crystal  symmetry  system  theory  remark  log10 of the solubility in O atoms per host atom (100 °C)  log10 of the solubility in O atoms per host atom (400 °C)  log10 of the solubility in O atoms per host atom (800 °C)
WN  Pm-3m  O_{i} defect, O_N plus the kicked-out N atom, p_O2 = 1 bar, competing compounds not considered  DFT-r2SCAN  not checked against measurements; the lowest interstitial has a host atom off its site, which may take a high barrier to reach; in the undisturbed crystal it would dissolve less, bind to vacancies much more strongly and perhaps move faster; beyond the dilute limit, so only a formal value  24.3  11.5  5.7
Re  P6_3/mmc  one oxygen atom captured by a single vacancy, vacancies in thermal equilibrium, O2 partial pressure of 1 bar, neglecting compound formation  r2SCAN+rVV10 on rescaled r2SCAN geometries  not checked against measurements  -20.1  -13.2  -9.9
HfB2  P6/mmm  interstitial O, under 1 bar of O2, if no compound forms  DFT-r2SCAN  not checked against measurements  -30.8  -19.3  -14.0
TaSi2  P6_222  O_{i} defect, H2O and H2 partial pressures of 1 bar each, compound formation neglected  PBEsol on rescaled r2SCAN geometries  not checked against measurements  -34.2  -19.8  -13.0